According to DFT-r2SCAN, HfZnAl$_{2}$ (space group P4/mmm) has a shear modulus of 87 GPa and a Young's modulus (Y) of 208 GPa.
According to r²SCAN+rVV10, In$_{4}$BiAs$_{3}$ (space group P$\bar{4}$3m) has a bulk modulus B of 53 GPa.